Formula & Space group & Functional & Result \\
\hline
SrPt5Sb2 & Immm, no. 71 & DFT-r2SCAN & electric field gradient Vzz at Sr 5.58 ×10²¹ V/m²; Sr quadrupolar asymmetry parameter ηQ 0.09; unsigned quadrupole coupling constant (QCC) of Sr 41.1 MHz; highest nuclear quadrupole resonance frequency of strontium 6.85 MHz; electric field gradient Vzz at Sb 18.0 ×10²¹ V/m²; Sb quadrupolar asymmetry parameter ηQ 0.12 \\
Fr2KNbTe4 & I-42m, no. 121 & r2SCAN+rVV10 shifted to the HSE06 gap & refractive index extrapolated to infinite wavelength 2.37; optical dielectric constant 5.60; refractive index at a wavelength of 589 nm 2.91; long-wavelength birefringence 0.019; Δn at 589 nm 0.034; photon energy at which the direct absorption coefficient reaches 1 μm⁻¹ 1.87 eV \\
Zr3Ni8Cu & R3m & DFT-r2SCAN & ωp 2.29 eV; rms Fermi velocity ⟨v_F²⟩^(1/2) 1.88 ×10⁵ m/s; λ × ρ0 19.3 ×10⁻¹⁶ Ω m²; lowest Drude plasma frequency 1.65 eV; maximum plasma frequency 2.55 eV; resistivity × MFP along the best axis 15.8 ×10⁻¹⁶ Ω m² \\
ZnSnP2O7 & P-1 & DFT-r2SCAN & effective electron mass at 20° to the [1−1−1] direction 0.65 mₑ; effective electron mass at 5° to the [01−1] direction 3.5 mₑ; effective electron mass at 9° to the [111] direction 4.4 mₑ \\
LiGaS2 & Pna21, no. 33 & DFT-r2SCAN & elastic modulus c44 24.9 GPa; elastic modulus c55 19.3 GPa; elastic modulus c66 27.1 GPa \\
KCoMoS3 & P21/m, no. 11 & DFT-HSE06 & calculated band-gap energy 1.54 eV \\
Ca2IrC2 & P-3m1, no. 164 & DFT-r2SCAN & unscreened intraband plasma energy 3.68 eV; minimum Drude plasma frequency over polarization directions 2.24 eV; lowest-energy plasmon 1.06 eV; interband transition threshold 0.98 eV; energy width of the transparent range above the plasmon 0.00 eV; −ε1/ε2 at 633 nm 0.13 \\
LaAuZn11 & C2/m, no. 12 & DFT-r2SCAN & mean atoms-in-molecules (AIM) charge on La 1.40 e; mean atoms-in-molecules (AIM) charge on Au -1.03 e; mean atoms-in-molecules (AIM) charge on Zn -0.03 e \\